Computed values

rev-vdW-DF2 predicts that the band of the bend of OH bonded to Si (mixed with the Si-O stretch of OH bonded to Si; motion of the slab's own bonds; the 3rd highest in wavenumber of 3 such; one mode per cell) at the reacting site before the step B-O-H* + HfCl4 → B-O-HfCl3* + HCl (earlier: BCl3 binds at O-H and loses Cl as HCl, then H2O replaces the grafted group's Cl with OH, releasing HCl (twice)) on SiO2(101) (α-cristobalite, 4.9 single silanols/nm²) (simulation cell of 1.6 nm²) (remark: not checked against measurements) has an infrared intensity (per cell, field normal to the surface) of 22 km/mol.
PBEsol gives the band of the rock of CH3 bonded to C (mixed with the Mo-N stretch of N bonded to C and Mo; the highest in wavenumber of 4 such; one mode per cell) at the reacting site after the step N-H* + Mo(NtBu)2(NMe2)2 → N-Mo(NtBu)2(NMe2)* + HNMe2 on β-Si3N4(0001) with surface densities of 6.0 nm⁻² for NH2 and 6.0 nm⁻² for NH (simulation cell of 1.5 nm²) (remark: not checked against measurements; the product may have lower forms) an infrared intensity (per cell, field normal to the surface) of 1.1 km/mol.
PBEsol gives the band of the Zn-O stretch of O bonded to Al and two Zn (2 modes per cell) at the reacting site after the step O-H* + O-AlCl2* → (O)2AlCl* + HCl (earlier: AlCl3 monomer binds at O-H and loses Cl as HCl) on amorphous InGaZnO4 with 6.9 OH per nm² (1.2 nm² cell) (remark: not checked against measurements; one small patch, and a learned potential made the glass; other bonds also changed, which the equation doesn't show; the product may have lower forms) an infrared intensity (per cell, field normal to the surface) of 21 km/mol.
rev-vdW-DF2 gives the band of the rock of GeH2 bonded to Ge and Si (mixed with the rock of GeH3 bonded to Ge; one mode per cell) at the reacting site after the step Ge2H6(g) → Ge2H5* + H* (at two bonded surface atoms (bare Si and bare Si)) on otherwise H-passivated (110) surface of Si (simulation cell of 1.3 nm²) (remark: not checked against measurements; the product may have lower forms; less sure, as it couples to atoms that were held) an infrared intensity (per cell, field normal to the surface) of 0.0 km/mol.